Formula, Case, Method, Remark, Barrier to migrate 10 Å from its lowest site [eV]
Fe atom inserted into amorphous Si3N4, "q = 0, cell-to-cell mean", DD-PBE0 on r2SCAN geometries, not checked against measurements; a learned potential made the glass; charge or spin leaves the guest in some cells; the guest binds to a flaw of the glass in some cells; an electronic state is unsure; a lower path may be missing, 3.04
Pt atom inserted into amorphous Si3N4, "q = 0, cell-to-cell mean", HSE06 on r2SCAN geometries, "not checked against measurements; a learned potential made the glass; the guest binds to a flaw of the glass in some cells; a lower path may be missing; the glass settles at the lowest site, which raises the barrier", 3.81
Ru atom inserted into amorphous Ge2As3Se5, "q = 0, cell-to-cell mean", r2SCAN meta-GGA, "not checked against measurements; a learned potential made the glass; the guest binds to a flaw of the glass in some cells; the glass settles at the lowest site, which raises the barrier; a lower path may be missing", 2.27
Y atom inserted into amorphous In2O3, "q = +3, cell-to-cell mean", PBEsol on r2SCAN geometries, not checked against measurements; a learned potential made the glass, 3.39